DFT results

At the LAK on r2SCAN geometries level, an O atom (bonded to 3 In and 1 Ga at 1.95 to 2.31 Å) in amorphous InGaZnO$_4$ (defect-free, quenched sample 1) (remark: such values missed their lab check; a learned potential made the glass) shows a quadrupole coupling C_Q of ¹⁷O of 2.24 MHz. According to DFT (LDA), Zr-alloyed BaTiO$_3$ perovskite with 1 Zr on the Ti sublattice per 8 formula units (stress-free, space group R3m, pseudocubic axes a ≤ b ≤ c) (remark: not checked against measurements; includes local shifts around the defects) has a mean polar displacement of Ti along a of 0.088 Å, a mean polar displacement of Ti along b of 0.088 Å and a mean polar displacement of Ti along c of 0.088 Å. At the optB88-vdW//rev-vdW-DF2 level, the surface reaction NO(ads) → N(ads) + O(ads) on N/Ti-terminated TiN(100) (remark: not checked against measurements) shows a reaction energy (each species adsorbed separately) of -1.12 eV. At the harmonic transition-state theory on rev-vdW-DF2 level, SiHF_ad → SiH_ad + F_ad on PtSi (011) (Si-terminated, axes b < a < c) (remark: this method missed its lab check on barriers) shows a log10 of the forward rate constant in s⁻¹ (200 °C) of 6.3, a log10 of the forward rate constant in s⁻¹ (300 °C) of 7.3, a log10 of the forward rate constant in s⁻¹ (400 °C) of 8.1 and a log10 of the backward rate constant in s⁻¹ (300 °C, per site at unit coverages) of 4.1. According to r2SCAN+rVV10, Pca2₁ Hf$_{0.5}$Zr$_{0.5}$O$_2$ ((001) film at -3% biaxial strain, one quasi-random Hf16Zr16O64 cell) has a volume per cation site of 32.17 Å³, a mean polar displacement of the anions from their fluorite sites of 0.311 Å and a mean in-plane stress (positive if tensile) of -15.9 GPa. According to DFT-r2SCAN, δ-tantalum mononitride (remark: not checked against measurements; the lattice has imaginary phonons at 295 K in one or more functionals) has a share of the projected density of states at the Fermi level (Ta s orbitals) of 2 %, a share of the projected density of states at the Fermi level (Ta d orbitals) of 80 %, a share of the projected density of states at the Fermi level (N s orbitals) of 1 % and a share of the projected density of states at the Fermi level (N p orbitals) of 16 %. At the TASK level, an O vacancy near the interface of SiO2 on the polar faces of 4H-SiC (3.8 Å into the amorphous SiO2 from interface 2, the C face, (000-1), of 4H-SiC against SiO2, at a site bonded to 2 Si) (remark: one site in one model; shallow levels aren't counted) shows a stable charge with the Fermi level at the VBM of 4H-SiC of 2 e and a stable charge with the Fermi level at the CBM of 4H-SiC of 0.00 e. At the r2SCAN+rVV10 level, the etch step (*Si)3SiH + H2O(g) → (*Si)3Si(OH) + H2(g) (H2O replacing H) on Si(111) with one H on each top Si atom (1.15 nm² cell) (remark: this method missed its lab check on barriers) shows an activation barrier (from the adsorbed state) of 1.49 eV, a transition-state energy (relative to the separated reactants) of 1.39 eV, a reverse barrier (from the adsorbed products) of 2.03 eV and an overall barrier (largest rise from any state to a later one, desorption included) of 1.49 eV. At the rev-vdW-DF2 level, SiF$_2$I* on Si-terminated TaSi$_2$(10-12) shows a shortest bond from adsorbate Si to surface Ta of 2.57 Å, a shortest bond from adsorbate I to surface Si of 3.09 Å, a shortest bond from adsorbate I to surface Ta of 3.11 Å, a F-Si bond length within the adsorbate of 1.62 Å and a Si-I bond length within the adsorbate of 2.72 Å. At the ωB97M-V//PBE0-D3(BJ) level, the gas-phase reaction cyclo[CH(CH(CH3)2)CH2CH2CH(CH3)CH2CH2] → cyclo[CH(CH3)CH2CH2CH(CHCH3)CH2CH2] + CH3 (remark: not checked against measurements) shows a reaction enthalpy at 298 K of 359.3 kJ/mol. At the DFT-HSE06 level, a nickel substitutional on aluminum (NiAl) in aluminum nitride (AlN) (remark: less sure for a partly filled d or f shell; the host's gap may be too narrow; this method missed its lab check) shows a transition level above valence band (+1/0) of 0.22 eV, a transition level below conduction band (+1/0) of 5.38 eV, a transition level above valence band (0/-1) of 2.21 eV, a transition level below conduction band (0/-1) of 3.39 eV, a transition level above valence band (-1/-2) of 4.75 eV and a transition level below conduction band (-1/-2) of 0.84 eV. According to transition-state theory on optB88-vdW//r2SCAN+rVV10, the reaction [C3H4F3S]* + MoCl5 → Cl* + [C3H4F3S]MoCl4 at a full inhibitor layer of CF3C2H4SH (bound by CF3C2H4SH + NH2* → C3H4SF3* + NH3; 3.4 per nm²), less one molecule per cell, on non-crystalline Si$_3$N$_4$ with 4.3 surface NH$_2$ and 4.3 surface NH per square nanometer (1.16 nm² cell, gas at 10 Pa) (remark: not checked against measurements; its edge-sharing tetrahedra may be unusually reactive; one patch of a glass that a learned potential made; the reference layer relaxed to a lower form; the slab has a lower form; with estimated vibrations) has a log10 of the net rate per site in s⁻¹, ignoring competing reactions (250 °C) of -1.2, a log10 of the net rate per site in s⁻¹, ignoring competing reactions (400 °C) of -1.2 and a log10 of the net rate per site in s⁻¹, ignoring competing reactions (550 °C) of -1.2.